DFT results

According to DD-RSH-CAM with spin-orbit coupling, CsSnIO6 [P312] has a computed bandgap energy of 6.87 eV. At the DD-r2SCANH with spin-orbit coupling level, GaMgP12ON21 [P21/m] shows a computed bandgap energy of 4.14 eV. At the r2SCAN+rVV10 level, SnInScHgS6 [P2/c] shows a computed bandgap energy of 1.44 eV. At the r2SCANh level, Zn15PtSn8O32 [C2/m] (no spin) shows a computed bandgap energy of 1.12 eV. At the DFT-HSE06 level, In3Bi2O4F7 [Aem2] shows a computed bandgap energy of 3.69 eV. At the HSEsol level, Cu2Si7O15 [P21] shows a computed bandgap energy of 3.36 eV. According to TASK, TiCaTeO6 [P312] has a computed bandgap energy of 3.60 eV. According to HSEsol, ZnSiB2O6 [R-3] has a computed bandgap energy of 7.51 eV.